First-principles data

SrAgO2 (strontium silver oxide) [C2/m] was studied in DFT-r2SCAN, where its heat of formation equals -1.7 eV/atom.